Simulation summary

hybrid DFT (HSE06) run on LaPd8Cu4 (C2/m, no. 12), neutral Pd monovacancy (14-fold site), 26-atom supercell finished: density of states within about 0.4 eV of the Fermi level = 0.306 states/eV per atom
HSE12 run on Sn4AsSeS2 (P2/m, no. 10), neutral As-on-Se antisite defect, 32-atom supercell finished: density of states within about 0.4 eV of the Fermi level = 0.271 states/eV per atom
DFT (r2SCAN) run on TiCu6GeSe8 (I-4m2), Te substituting for Se (next to 3 Cu and 1 Ti), 1 in 16 finished: density of states within about 0.4 eV of the Fermi level = 0.535 states/eV per atom
optB86b-vdW run on PdNb2S4Se2 (C2/m, no. 12) finished: density of states within about 0.4 eV of the Fermi level = 0.180 states/eV per atom
DFT (PBEsol) run on NaTlSbCl6 (P312, no. 149) finished: density of states within about 0.4 eV of the Fermi level = 0.278 states/eV per atom
BEEF-vdW run on Y2Nb2C3 (P-1, no. 2) finished: density of states within about 0.4 eV of the Fermi level = 0.472 states/eV per atom
r2SCAN+D3(BJ) run on HfZr3STe7 (P3m1, no. 156) finished: density of states within about 0.4 eV of the Fermi level = 0.223 states/eV per atom
SG4 run on Sr4SiGe3 (Pmm2, no. 25), substitutional Ga on the Ge site (site 1 of 3), 1/12 substitution finished: density of states within about 0.4 eV of the Fermi level = 0.414 states/eV per atom
DFT (PBEsol) run on delafossite PtCoO2, substitutional Re on the Pt site, 1/7 substitution finished: density of states within about 0.4 eV of the Fermi level = 0.371 states/eV per atom, spin polarisation near the Fermi level = -5.92 %, net spin moment of the cell = 1.979 μB, largest spin moment on one atom = 0.743 μB
HSE12s run on Co4PdSe8 (I-4m2), neutral Se vacancy (4-fold site), 26-atom cell finished: density of states within about 0.4 eV of the Fermi level = 0.293 states/eV per atom
DFT (r2SCAN) run on inverse Heusler Fe2CoSi (F-43m, no. 216), substitutional Ni on the Co site, 1/8 substitution finished: density of states within about 0.4 eV of the Fermi level = 0.455 states/eV per atom, spin polarisation near the Fermi level = 3.97 %, net spin moment of the cell = 41.74 μB, largest spin moment on one atom = 2.841 μB
AM05 run on Ca2GaAl (Cmcm, no. 63), neutral H at an interstitial site, 32-atom supercell finished: density of states within about 0.4 eV of the Fermi level = 0.581 states/eV per atom
DFT (PBEsol) run on alpha-Ti3C2Si, substitutional B on the C site, 1/16 substitution finished: density of states within about 0.4 eV of the Fermi level = 0.292 states/eV per atom
hybrid DFT (HSE06) run on V2MoAl (P42/mmc, no. 131), substitutional W on the Mo site, 25% W substitution finished: density of states within about 0.4 eV of the Fermi level = 0.687 states/eV per atom
HSEsol run on MoAl5 (P6322), Sb substituting for Al (site 1 of 3), 1 in 30 finished: density of states within about 0.4 eV of the Fermi level = 0.182 states/eV per atom
DFT (LDA) run on NbW3S2Se6 (Imm2, no. 44), neutral W monovacancy (next to 6 Se), 24-atom supercell finished: density of states within about 0.4 eV of the Fermi level = 0.467 states/eV per atom